First-principles data

Task: estimate the r2SCAN meta-GGA result for the (110) surface of Y2PtZn [P4/mmm] (10.1 Å film).
Answer: E_vac − EF 3.38 eV

Task: estimate the optB88-vdW result for a (100) film of PdNiGeSi (about 8 Å thick (on the ordered crystal's own axes), with Ta for the outermost Ge).
Answer: E_vac − EF 4.50 eV

Q: What does PBE+D3(BJ) give for a sheet of V2PAsS6 [Cm] (2 layers) (remark: doubtful)?
A: The E_vac − EF is 4.76 eV.

Q: What does PBEsol+D3 give for the (110) surface of β-strontium disilicide (4.7 Å film)?
A: The E_vac − EF is 3.04 eV.

Task: estimate the DFT (PBEsol) result for the (001) surface of FeSi-type ruthenium monosilicide (9.4 Å film).
Answer: E_vac − EF 4.69 eV

Q: What does DFT (PBE) give for a (0001) film of vanadium disilicide (about 11 Å thick) (remark: doubtful)?
A: The E_vac − EF is 4.11 eV.

Task: estimate the PBE+D3(BJ) result for a sheet of 3R-zinc indium sulfide (2 layers) (remark: doubtful).
Answer: E_vac − EF 6.86 eV

Task: estimate the r2SCAN meta-GGA result for the (001) surface of PtCu2Al2 [C2/m] (8.9 Å film).
Answer: E_vac − EF 3.75 eV

Task: estimate the r2SCAN meta-GGA result for the (11-20) surface of RuCoCu2 [P3m1] (7.7 Å film) (remark: doubtful).
Answer: E_vac − EF 4.35 eV

Q: What does DFT (PBEsol) give for a S_W^0 center in a sheet of ReMoW2S8 (36-atom cell)?
A: The E_vac − EF is 4.35 eV.

Task: estimate the DFT (PBEsol) result for the (11-20) surface of CoCuSbAs [P3m1] (3.8 Å film).
Answer: E_vac − EF 4.47 eV

Experiment gives ZrN (Fm-3m) a work function of 3.9 eV.
Task: estimate the DFT-LDA result for the (001) surface of rock salt zirconium nitride (13.8 Å film).
Answer: E_vac − EF 2.72 eV

Task: estimate the DFT (PBE) result for a (11-20) film of LiSn2As2 (about 8 Å thick).
Answer: E_vac − EF 4.01 eV

Task: estimate the RPBE result for the (010) surface of TiNbO4 [Cmmm] (13.5 Å film).
Answer: E_vac − EF 4.11 eV

Experimentally, TiSi2 (Fddd) has a work function of 3.95 eV.
Task: estimate the DFT (PBE) result for the (001) surface of C54-titanium disilicide (6.4 Å film).
Answer: E_vac − EF 3.78 eV

Q: What does revPBE give for the (001) surface of rock salt tin monophosphide [Fm-3m] (5.6 Å film)?
A: The E_vac − EF is 4.46 eV.